First-principles data

sinoite (disilicon dinitride oxide), Ag_Si defect
functional: HSE06 hybrid DFT
shortest Ag–N bond length, q = -5: 2.23 Å
off-center distance of the Ag dopant, charge state -5: 0.94 Å